GaAl6BN8 (space group P-4m2, tetragonal) by GGA-PBEsol -> elastic constant C33 304.4 GPa, elastic constant C44 184.9 GPa, Poisson's ratio (Voigt–Reuss–Hill average) 0.248, Vickers hardness H_V from an empirical formula 19.46 GPa, longitudinal wave velocity of the polycrystalline aggregate 10.20 km/s, S-wave velocity of the polycrystalline material 5.901 km/s